First-principles data

Formula  Case  Method  Remark  Result
gaseous RhF  name: rhodium monofluoride  PBE0-D3(BJ)//ωB97X-D3(BJ)  not checked against measurements  VIE 9.19 eV; adiabatic ionisation energy 9.06 eV; E(neutral) − E(anion) with both at the neutral equilibrium geometry 1.19 eV
gaseous ZrF4(py)  name: tetrafluoro(pyridine)zirconium  PBE0-D3(BJ)//ωB97X-D3(BJ)  not checked against measurements  VIE 10.55 eV; adiabatic ionization energy (AIE) with the cation as a loose complex of fragments 9.72 eV; E(neutral) − E(anion) with both at the neutral equilibrium geometry 0.49 eV; electron affinity E(optimized neutral) − E(optimized anion) 1.07 eV; vertical detachment energy of the anion 1.71 eV
gaseous B(OiPr)2  name: diisopropoxoboron  B2GP-PLYP-D3(BJ)//ωB97X-D3(BJ)  not checked against measurements  VIE 7.44 eV; adiabatic ionisation energy 5.43 eV; E(neutral) − E(anion) with both at the neutral equilibrium geometry 0.07 eV; electron affinity E(optimized neutral) − E(optimized anion) 0.38 eV; vertical detachment energy of the anion 0.78 eV
gaseous AlHPh  name: hydrido(phenyl)aluminium  CCSD(T)//ωB97X-D3(BJ)  not checked against measurements  VIE 7.30 eV; adiabatic ionisation energy 6.48 eV; E(neutral) − E(anion) with both at the neutral equilibrium geometry 0.87 eV; electron affinity E(optimized neutral) − E(optimized anion) 1.29 eV; vertical detachment energy of the anion 1.59 eV
gaseous SeOBr2  name: dibromooxoselenium  PBE0-D3(BJ)//ωB97X-D3(BJ)  not checked against measurements  VIE 10.42 eV; adiabatic ionisation energy 10.27 eV; E(neutral) − E(anion) with both at the neutral equilibrium geometry 1.42 eV; electron affinity E(optimized neutral) − E(optimized anion) 2.98 eV; vertical detachment energy of the anion 4.37 eV
gaseous CoH(CO)4  name: tetracarbonylhydridocobalt  r2SCAN-D4//ωB97X-D3(BJ)  not checked against measurements; the double hybrid and the other functionals disagree  VIE 9.06 eV; adiabatic ionisation energy 8.55 eV; adiabatic electron affinity including structural rearrangement of the anion 0.91 eV
gaseous Cu(acac)  name: (acetylacetonato)copper  B2GP-PLYP-D3(BJ)//ωB97X-D3(BJ)  not checked against measurements; the double hybrid and the other functionals disagree  VIE 8.88 eV; adiabatic ionisation energy 8.41 eV
gaseous AlH2(OtBu)  name: (tert-butoxo)dihydridoaluminium  PBE0-D3(BJ)//ωB97X-D3(BJ)  not checked against measurements  VIE 9.68 eV; adiabatic ionisation energy 9.08 eV
gaseous YCl3(OMe2)  name: trichloro(dimethyl ether)yttrium  B2GP-PLYP-D3(BJ)//ωB97X-D3(BJ)  not checked against measurements  VIE 10.69 eV; adiabatic ionisation energy 9.80 eV; electron affinity E(optimized neutral) − E(optimized anion) 0.41 eV; vertical detachment energy of the anion 1.21 eV
gaseous HfCl2(OMe)2  name: dichlorodimethoxohafnium  PBE0-D3(BJ)//ωB97X-D3(BJ)  not checked against measurements  VIE 10.19 eV; adiabatic ionisation energy 9.90 eV; electron affinity E(optimized neutral) − E(optimized anion) 0.13 eV; vertical detachment energy of the anion 1.92 eV
gaseous GaCl2(NMe2)  name: dichloro(dimethylamido)gallium  B2GP-PLYP-D3(BJ)//ωB97X-D3(BJ)  -  VIE 8.83 eV
gaseous GaCl(AsH3)  name: (arsine)chlorogallium  CCSD(T)//ωB97X-D3(BJ)  not checked against measurements  VIE 9.26 eV; adiabatic ionisation energy 8.44 eV; E(neutral) − E(anion) with both at the neutral equilibrium geometry 0.13 eV; electron affinity E(optimized neutral) − E(optimized anion) 0.25 eV; vertical detachment energy of the anion 0.42 eV
gaseous RhO(OH)2  name: dihydroxooxorhodium  CCSD(T)//ωB97X-D3(BJ)  not checked against measurements  VIE 10.21 eV; E(neutral) − E(anion) with both at the neutral equilibrium geometry 1.81 eV
gaseous IrCp(OH2)  name: aqua(cyclopentadienyl)iridium  r2SCAN-D4//ωB97X-D3(BJ)  not checked against measurements; a ground state's spin is unsure  VIE 5.92 eV; adiabatic ionisation energy 5.72 eV; E(neutral) − E(anion) with both at the neutral equilibrium geometry 0.37 eV; adiabatic EA (anion relaxes to weakly associated fragments) 0.79 eV
gaseous Si(vinyl)Cl3  name: trichloro(vinyl)silane  CCSD(T)//ωB97X-D3(BJ)  not checked against measurements  VIE 11.01 eV; adiabatic ionisation energy 10.32 eV; electron affinity E(optimized neutral) − E(optimized anion) 0.28 eV; vertical detachment energy of the anion 2.45 eV
gaseous AsH(tBu)  name: (tert-butyl)hydridoarsenic  r2SCAN-D4//ωB97X-D3(BJ)  not checked against measurements  VIE 8.44 eV; IE_ad (rearranged cation structure) 7.70 eV; E(neutral) − E(anion) with both at the neutral equilibrium geometry 0.94 eV; electron affinity E(optimized neutral) − E(optimized anion) 1.03 eV; vertical detachment energy of the anion 1.03 eV
gaseous MoCl2(PMe3)2  name: dichlorobis(trimethylphosphine)molybdenum  B2GP-PLYP-D3(BJ)//ωB97X-D3(BJ)  not checked against measurements; a ground state's spin is unsure  VIE 6.62 eV; adiabatic ionisation energy 5.83 eV; E(neutral) − E(anion) with both at the neutral equilibrium geometry 0.44 eV; electron affinity E(optimized neutral) − E(optimized anion) 0.94 eV; vertical detachment energy of the anion 1.25 eV
gaseous ZrCl4(PH3)  name: tetrachloro(phosphine)zirconium  PBE0-D3(BJ)//ωB97X-D3(BJ)  not checked against measurements  VIE 10.16 eV; adiabatic ionisation energy 9.49 eV; E(neutral) − E(anion) with both at the neutral equilibrium geometry 1.06 eV; electron affinity E(optimized neutral) − E(optimized anion) 1.49 eV; vertical detachment energy of the anion 1.92 eV
gaseous CH2FCH2  name: 2-fluoroethyl radical  CCSD(T)//ωB97X-D3(BJ)  not checked against measurements  VIE 9.24 eV; IE_ad (rearranged cation structure) 7.74 eV; E(neutral) − E(anion) with both at the neutral equilibrium geometry 0.08 eV; adiabatic EA (anion relaxes to weakly associated fragments) 1.89 eV; vertical photodetachment energy of the anion (loosely associated fragments) 3.88 eV
gaseous GeMeBr2  name: dibromo(methyl)germanium  r2SCAN-D4//ωB97X-D3(BJ)  not checked against measurements  VIE 8.47 eV; adiabatic ionisation energy 7.55 eV; E(neutral) − E(anion) with both at the neutral equilibrium geometry 2.00 eV; electron affinity E(optimized neutral) − E(optimized anion) 2.85 eV; vertical detachment energy of the anion 3.35 eV
gaseous WO2H2  name: dihydridodioxotungsten  CCSD(T)//ωB97X-D3(BJ)  not checked against measurements  VIE 11.95 eV; adiabatic ionisation energy 11.84 eV; E(neutral) − E(anion) with both at the neutral equilibrium geometry 1.52 eV; electron affinity E(optimized neutral) − E(optimized anion) 1.95 eV; vertical detachment energy of the anion 2.46 eV
gaseous Mg(thd)2  name: bis(2,2,6,6-tetramethyl-3,5-heptanedionato)magnesium  PBE0-D3(BJ)//ωB97X-D3(BJ)  not checked against measurements  VIE 8.02 eV; adiabatic ionisation energy 7.63 eV; electron affinity E(optimized neutral) − E(optimized anion) 0.27 eV; vertical detachment energy of the anion 0.56 eV
gaseous RuFCl3  name: trichlorofluororuthenium  PBE0-D3(BJ)//ωB97X-D3(BJ)  not checked against measurements; a ground state's spin is unsure  VIE 9.85 eV; adiabatic ionisation energy 9.76 eV; E(neutral) − E(anion) with both at the neutral equilibrium geometry 2.85 eV; electron affinity E(optimized neutral) − E(optimized anion) 4.31 eV
gaseous SiH3(NH2)  name: aminosilane  r2SCAN-D4//ωB97X-D3(BJ)  not checked against measurements  VIE 9.67 eV; adiabatic ionisation energy 9.26 eV
gaseous CF3OO  name: trifluoromethylperoxyl radical  CCSD(T)//ωB97X-D3(BJ)  not checked against measurements  VIE 12.11 eV; adiabatic ionization energy (AIE) with the cation as a loose complex of fragments 10.51 eV; E(neutral) − E(anion) with both at the neutral equilibrium geometry 1.63 eV; vertical detachment energy of the anion 3.10 eV
gaseous RhCp(PF3)  name: (cyclopentadienyl)(trifluorophosphine)rhodium  r2SCAN-D4//ωB97X-D3(BJ)  not checked against measurements; a ground state's spin is unsure  VIE 6.96 eV; adiabatic ionisation energy 6.72 eV; E(neutral) − E(anion) with both at the neutral equilibrium geometry 1.35 eV; electron affinity E(optimized neutral) − E(optimized anion) 1.87 eV
gaseous B(SiH3)Cl2  name: dichloro(silyl)borane  PBE0-D3(BJ)//ωB97X-D3(BJ)  not checked against measurements  VIE 10.37 eV; adiabatic ionisation energy 9.54 eV; E(neutral) − E(anion) with both at the neutral equilibrium geometry 0.53 eV; electron affinity E(optimized neutral) − E(optimized anion) 0.91 eV; vertical detachment energy of the anion 1.38 eV
gaseous TiCl3(OtBu)  name: (tert-butoxo)trichlorotitanium  PBE0-D3(BJ)//ωB97X-D3(BJ)  not checked against measurements  VIE 10.47 eV; E(neutral) − E(anion) with both at the neutral equilibrium geometry 1.40 eV; electron affinity E(optimized neutral) − E(optimized anion) 2.10 eV; vertical detachment energy of the anion 2.68 eV
gaseous InMe3(py)  name: trimethyl(pyridine)indium  ωB97M-V//ωB97X-D3(BJ)  not checked against measurements  VIE 8.20 eV; adiabatic ionisation energy 7.17 eV; E(neutral) − E(anion) with both at the neutral equilibrium geometry 0.05 eV; electron affinity E(optimized neutral) − E(optimized anion) 0.54 eV; vertical detachment energy of the anion 0.80 eV
gaseous SiH2(tBu)  name: (tert-butyl)dihydridosilicon  r2SCAN-D4//ωB97X-D3(BJ)  not checked against measurements  VIE 8.00 eV; adiabatic ionisation energy 6.95 eV; E(neutral) − E(anion) with both at the neutral equilibrium geometry 0.62 eV; vertical detachment energy of the anion 1.65 eV
gaseous Al(NMe2)  name: (dimethylamido)aluminium  CCSD(T)//ωB97X-D3(BJ)  -  VIE 8.28 eV
gaseous SiMe2(NHSiMe3)  name: dimethyl(trimethylsilylamido)silicon  ωB97M-V//ωB97X-D3(BJ)  not checked against measurements  VIE 6.48 eV; adiabatic ionisation energy 5.29 eV; E(neutral) − E(anion) with both at the neutral equilibrium geometry 0.23 eV; electron affinity E(optimized neutral) − E(optimized anion) 1.09 eV; vertical detachment energy of the anion 1.82 eV